[PBEsol on rescaled r2SCAN geometries] VSi2 (vanadium disilicide) (space group P6222), P trapped at a vacancy of Si, P next to 5 V and 9 Si, including the vacancy's formation, P taken from P2 gas, removed Si referred to the pure element (remark: not checked against measurements): solution energy (without zero-point energy) = -1.27 eV, solution energy (with zero-point energy from r2SCAN) = -1.23 eV
[RPBE on rescaled r2SCAN geometries] TiAl3 (titanium trialuminide) (space group I4/mmm), He trapped at a vacancy of Ti, He next to 12 Al, including the vacancy's formation, He taken from He gas, removed Ti referred to the pure element (remark: not checked against measurements): solution energy (without zero-point energy) = 3.40 eV, solution energy (with zero-point energy from r2SCAN) = 3.48 eV
[DFT-r2SCAN] Re (rhenium) (space group P63/mmc), C trapped at a vacancy, C next to 5 Re, including the vacancy's formation, C taken from diamond (remark: not checked against measurements): solution energy (without zero-point energy) = 2.79 eV
[PBEsol on r2SCAN geometries] Ta5N6 (space group P63/mcm), silver-on-tantalum substitution, the lowest of the inequivalent sites (remark: not checked against measurements): solution energy (against bulk Ag and bulk Ta) = 4.12 eV
[DFT-r2SCAN] ZrSi2 (zirconium disilicide) (space group Cmcm), antimony-on-silicon substitution, the lowest of the inequivalent sites, rich limits set by the pure elements or spontaneous vacancies, ignoring other compounds (remark: not checked against measurements): solution energy (Zr-rich, Sb from bulk Sb) = 0.02 eV, solution energy (Si-rich, Sb from bulk Sb) = 0.81 eV
[DFT-r2SCAN] Nb2N (niobium subnitride) (space group P-31m), lithium-on-niobium substitution, rich limits set by the pure elements or spontaneous vacancies, ignoring other compounds (remark: not checked against measurements): solution energy (Nb-rich, Li from bulk Li) = 1.18 eV, solution energy (N-rich, Li from bulk Li) = -0.39 eV
[RPBE on r2SCAN geometries] TiC (titanium(IV) carbide) (space group Fm-3m), niobium-on-titanium substitution (remark: not checked against measurements): solution energy (against bulk Nb and bulk Ti) = 0.16 eV
[RPBE on r2SCAN geometries] AlIr (space group Pm-3m), zinc-on-aluminum substitution (remark: not checked against measurements): solution energy (against bulk Zn and bulk Al) = 0.90 eV
[PBEsol on r2SCAN geometries] V2AlC (vanadium aluminium carbide) (space group P63/mmc), gallium-on-vanadium substitution (remark: not checked against measurements): solution energy (against bulk Ga and bulk V) = 2.88 eV
[optB86b-vdW on r2SCAN geometries] ZrB2 (zirconium boride) (space group P6/mmm), platinum-on-zirconium substitution (remark: not checked against measurements; may not be converged with the cell's size): solution energy (against bulk Pt and bulk Zr) = 5.52 eV
[PBEsol on r2SCAN geometries] an extra La atom in amorphous Na2Si2O5, charge +1, Fermi level at mid-gap, mean over cells' lowest sites (remark: not checked against measurements; a learned potential made the glass): solution energy (against bulk La) = -2.55 eV, solution energy (against a free La atom) = -7.29 eV
[r2SCAN+rVV10 on r2SCAN geometries] sodium interstitial in amorphous HfO2, charge +1, Fermi level at mid-gap, mean over cells' lowest sites (remark: not checked against measurements; a learned potential made the glass; the glass settled further in some cells): solution energy (against bulk Na) = -1.70 eV, solution energy (against a free Na atom) = -2.84 eV
[optB86b-vdW on r2SCAN geometries] RhAl (space group Pm-3m), K on Al's site (remark: not checked against measurements): solution energy (against bulk K and bulk Al) = 5.12 eV
[PBE0-D3(BJ) on r2SCAN+rVV10 geometries] a-Ta3N5, one He atom, at one cell's lowest site, centred 2.82 Å from the nearest atom of the undisturbed glass, closest contact He to N 2.84 Å (remark: not checked against measurements; a learned potential made the glass): solution energy (from the free gas, negative if bound) = -0.02 eV
[PBEsol on r2SCAN geometries] Al3Ni2 (space group P-3m1), silicon-on-aluminum substitution, the lowest of the inequivalent sites, rich limits set by the pure elements or spontaneous vacancies, ignoring other compounds (remark: not checked against measurements): solution energy (Ni-rich, Si from bulk Si) = -1.16 eV, solution energy (Al-rich, Si from bulk Si) = -0.12 eV
[HSE06 on r2SCAN geometries] molybdenum interstitial in amorphous ZrSiO4, charge +1, Fermi level at mid-gap, mean over cells' lowest sites (remark: not checked against measurements; a learned potential made the glass): solution energy (against a free Mo atom) = -3.11 eV
[r2SCAN on r2SCAN+rVV10 geometries] a-LaAlO3, one Ar atom, at one cell's lowest site, centred 2.37 Å from the nearest atom of the undisturbed glass, closest contact Ar to O 2.74 Å (remark: not checked against measurements; a learned potential made the glass): solution energy (from the free gas, negative if bound) = 0.81 eV
[RPBE on r2SCAN geometries] NbAl3 (niobium trialuminide) (space group I4/mmm), gallium-on-aluminum substitution, the lowest of the inequivalent sites (remark: not checked against measurements): solution energy (against bulk Ga and bulk Al) = 0.11 eV
[DFT-r2SCAN] Ta2N (tantalum heminitride) (space group P-31m), indium-on-tantalum substitution, rich limits set by the pure elements or spontaneous vacancies, ignoring other compounds (remark: not checked against measurements): solution energy (Ta-rich, In from bulk In) = 3.24 eV, solution energy (N-rich, In from bulk In) = 1.69 eV
[PBEsol on r2SCAN geometries] an extra Bi atom in amorphous Zr41Si11N48, relaxed from the largest voids, mean over sites (remark: not checked against measurements; a learned potential made the glass): solution energy (against bulk Bi) = 1.11 eV
[PBEsol on r2SCAN geometries] AlMo3 (space group Pm-3n), bismuth-on-aluminum substitution, rich limits set by the pure elements or spontaneous vacancies, ignoring other compounds (remark: not checked against measurements): solution energy (Mo-rich, Bi from bulk Bi) = 1.76 eV, solution energy (Al-rich, Bi from bulk Bi) = 2.71 eV
[RPBE on r2SCAN geometries] TiSi (titanium monosilicide) (space group Pnma), interstitial chromium atom (remark: not checked against measurements): solution energy (against bulk Cr) = 3.82 eV
[HSE06 on r2SCAN geometries] an extra Sn atom in organosilicate glass (SiCOH) with one methyl group to each Si, charge 0, mean over cells' lowest sites (remark: not checked against measurements; the glass is a bond-switching model): solution energy (against a free Sn atom) = -0.66 eV
[PBE0-D3(BJ) on r2SCAN+rVV10 geometries] amorphous La2Si2O7, one H2 molecule, at one cell's lowest site, centred 2.59 Å from the nearest atom of the undisturbed glass, closest contact H to O 2.36 Å (remark: not checked against measurements; a learned potential made the glass): solution energy (from the free gas, negative if bound) = -0.10 eV
[DFT-r2SCAN] Mo3Si (trimolybdenum silicide) (space group Pm-3n), interstitial boron atom, most stable site, B next to 1 Si and 4 Mo, B taken from B2H6 with release of H2 (remark: not checked against measurements): solution energy (without zero-point energy) = 3.57 eV, solution energy (with zero-point energy) = 3.24 eV
[PBEsol on r2SCAN geometries] RhSi (rhodium monosilicide) (space group Pnma), interstitial tungsten atom (remark: not checked against measurements; it pushes an atom of Rh off its site): solution energy (against bulk W) = 4.72 eV
[DFT-r2SCAN] platinum interstitial in amorphous MoN, relaxed from the largest voids, mean over sites (remark: not checked against measurements; a learned potential made the glass; an estimate, as the glass settled further at some sites): solution energy (against bulk Pt) = 0.70 eV
[PBE0-D3(BJ) on r2SCAN+rVV10 geometries] a-Y2Si2O7, one He atom, at one cell's lowest site, centred 2.54 Å from the nearest atom of the undisturbed glass, closest contact He to Y 2.54 Å (remark: not checked against measurements; a learned potential made the glass): solution energy (from the free gas, negative if bound) = 0.03 eV
[PBEsol on rescaled r2SCAN geometries] Mo2C (molybdenum hemicarbide) (space group Pbcn), O trapped at a vacancy of C, O next to 6 Mo, including the vacancy's formation, O taken from O2 gas, removed C referred to the pure element (remark: not checked against measurements): solution energy (without zero-point energy) = -0.75 eV, solution energy (with zero-point energy from r2SCAN) = -0.73 eV
[PBEsol on rescaled r2SCAN geometries] Ti2CN (space group I41/amd), O trapped at a vacancy of C, O next to 6 Ti, one N atom moved from its own site to a site of C, including the vacancy's formation, O taken from O2 gas, removed C referred to the pure element (remark: not checked against measurements): solution energy (without zero-point energy) = -3.74 eV, solution energy (with zero-point energy from r2SCAN) = -3.72 eV
[PBEsol on r2SCAN geometries] TiRu (space group Pm-3m), iridium-on-ruthenium substitution, rich limits set by the pure elements or spontaneous vacancies, ignoring other compounds (remark: not checked against measurements): solution energy (Ru-rich, Ir from bulk Ir) = -0.41 eV, solution energy (Ti-rich, Ir from bulk Ir) = -1.92 eV
[RPBE on r2SCAN geometries] TaSi2 (tantalum disilicide) (space group P6222), yttrium-on-tantalum substitution, rich limits set by the pure elements or spontaneous vacancies, ignoring other compounds (remark: not checked against measurements): solution energy (Ta-rich, Y from bulk Y) = 1.38 eV, solution energy (Si-rich, Y from bulk Y) = 0.05 eV